DFT results

| Compound | Space group | Case | Method | Result |
|---|---|---|---|---|
| Ge2TeSe4S2 | C2 | -3% axial strain along [010] at fixed cross-section | LAK | mean density of states in a window of roughly ±0.2 eV centred on EF 0.065 states/eV per atom |
| Cu3AsTe2Se2 | C2 | - | PBEsol | mean density of states in a window of roughly ±0.2 eV centred on EF 0.364 states/eV per atom; Hill shear modulus 20.96 GPa; polycrystalline Young's modulus (Hill) 56.84 GPa; Poisson's ratio (Voigt–Reuss–Hill average) 0.356; polycrystalline P-wave velocity 3.941 km/s; vt (polycrystal) 1.863 km/s |
| Pt5Pb3 | Cmmm | on the lattice of Rh5Pb3 | r2SCAN | mean density of states in a window of roughly ±0.2 eV centred on EF 0.568 states/eV per atom |
| GeTe | Cmc2_1 | same cell size and shape as SiTe | LDA | mean density of states in a window of roughly ±0.2 eV centred on EF 0.227 states/eV per atom; mean magnitude of the group velocity on the Fermi surface 3.219 10⁵ m/s |
| AlCuAu | P3m1 | - | HSE06 | mean density of states in a window of roughly ±0.2 eV centred on EF 0.205 states/eV per atom; mean magnitude of the group velocity on the Fermi surface 11.98 10⁵ m/s |
| NiPtFe | I4mm | (110)-plane biaxial strain: +0.8% | LDA | mean density of states in a window of roughly ±0.2 eV centred on EF 0.933 states/eV per atom; mean magnitude of the group velocity on the Fermi surface 3.556 10⁵ m/s; near-EF spin polarization -29.21 %; maximum atom-resolved spin moment 2.594 μB; ΔE vs. the undeformed cell 1.355 meV/atom; average in-plane stress (tensile positive) 2.259 GPa |
| AgCo7 | Fm-3m | - | LDA (VWN) | mean density of states in a window of roughly ±0.2 eV centred on EF 1.300 states/eV per atom; near-EF spin polarization -76.88 %; maximum atom-resolved spin moment 1.672 μB |
| ZrTiSe2Te2 | P3m1 | - | HSE06 | mean density of states in a window of roughly ±0.2 eV centred on EF 0.179 states/eV per atom |
| Ca2AuPd | P4/mmm | - | r2SCAN | mean density of states in a window of roughly ±0.2 eV centred on EF 0.440 states/eV per atom; mean magnitude of the group velocity on the Fermi surface 6.883 10⁵ m/s; Hill shear modulus 25.82 GPa; polycrystalline Young's modulus (Hill) 67.45 GPa; C11 92.68 GPa; C12 37.53 GPa |
| Fe6SbSi | P4/mmm | - | SOGGA11 | mean density of states in a window of roughly ±0.2 eV centred on EF 0.918 states/eV per atom; near-EF spin polarization -22.16 %; maximum atom-resolved spin moment 2.681 μB |
| Hf2MoN3 | Immm | - | HSE06 | mean density of states in a window of roughly ±0.2 eV centred on EF 0.278 states/eV per atom |
| Zn3Sr2 | P-3m1 | - | vdW-DF-cx | mean density of states in a window of roughly ±0.2 eV centred on EF 0.706 states/eV per atom |
| Sc2Zr2Ag | I4/mmm | - | r2SCAN | mean density of states in a window of roughly ±0.2 eV centred on EF 1.318 states/eV per atom |
| RuNb2Ti2 | R-3m | - | r2SCAN | mean density of states in a window of roughly ±0.2 eV centred on EF 1.097 states/eV per atom |
| NbV4C4 | I4/m | - | PBEsol | mean density of states in a window of roughly ±0.2 eV centred on EF 0.693 states/eV per atom |
| ordered Hf0.5Zr0.5PdCuAl | P-4m2 | - | r2SCAN+SOC | mean density of states in a window of roughly ±0.2 eV centred on EF 0.388 states/eV per atom |
| Cu6AgIr | P4/mmm | - | AM05 | mean density of states in a window of roughly ±0.2 eV centred on EF 0.525 states/eV per atom |
| Al2Sc6CO | Fm-3m | - | SCAN | mean density of states in a window of roughly ±0.2 eV centred on EF 0.480 states/eV per atom |
| GaPt5P | P4/mmm | -4.5% axial strain along [110] at fixed cross-section | HSE06 | mean density of states in a window of roughly ±0.2 eV centred on EF 0.122 states/eV per atom; ΔE vs. the undeformed cell 48.42 meV/atom; tension-positive uniaxial stress -25.12 GPa |
| CoSn2 | I4/mcm | +1.5% uniaxial strain along [110] | MS2 | mean density of states in a window of roughly ±0.2 eV centred on EF 0.422 states/eV per atom |
| SrNd3N | Pm-3m | - | PBEsol | mean density of states in a window of roughly ±0.2 eV centred on EF 5.687 states/eV per atom; near-EF spin polarization 85.94 %; maximum atom-resolved spin moment 3.311 μB |
| CsCl-type MnNi | - | - | PBEsol | mean density of states in a window of roughly ±0.2 eV centred on EF 0.766 states/eV per atom; mean magnitude of the group velocity on the Fermi surface 3.535 10⁵ m/s; near-EF spin polarization -64.40 %; maximum atom-resolved spin moment 3.428 μB |
| Hf3TaC4 | Pm-3m | - | r2SCAN-L | mean density of states in a window of roughly ±0.2 eV centred on EF 0.184 states/eV per atom |
| SnCu2Ca | R-3m | - | r2SCAN+rVV10 | mean density of states in a window of roughly ±0.2 eV centred on EF 0.238 states/eV per atom |